DFT results

According to HSE06, orthorhombic ordered SnS₀.₅Se₀.₅ [Pmn2₁] has a theoretical electronic band gap of 1.1 eV. According to HSE06@PBE, rhombohedral ordered Mg₀.₅Zn₀.₅Ga₀.₅Al₁.₅O₄ [R3m] ((0001) biaxial strain, ε = +1.6%) has a theoretical electronic band gap of 5.5 eV. According to HSEsol, trigonal Bi₂SbS₃ [P3m1] has a theoretical electronic band gap of 0.0 eV. According to PBEsol, ZnSc2S2Se2 [Cmm2] (on the lattice of ZnAl2S2Se2) has a theoretical electronic band gap of 1.2 eV.